Calculated properties

* MgSb₂Sn in R3m, rhombohedral, point defect Cu_{Mg}, Cu doping level: 25%: DFT (r2SCAN) unit-cell edge length a 4.546 Å, c-axis length 22.37 Å, mean dopant–neighbour distance over the 4 closest atoms 2.551 Å, relative variation of the volume per atom -4.156 %
* Ag₄SeTe in Pc, monoclinic, point defect Se_{Te}×, 24-atom supercell, referenced to the pure elements: rSCAN (remark: doubtful: it includes the strain energy of another functional's geometry) energy of formation -0.21 eV
* Hf₂O₈TiZr in Pmmm, orthorhombic: DFT (r2SCAN) V/N 12.1 Å³/atom
* MgO₂Zn in R3̄m, rhombohedral: DFT (LDA) unit-cell edge length a 2.968 Å, c-axis length 14.42 Å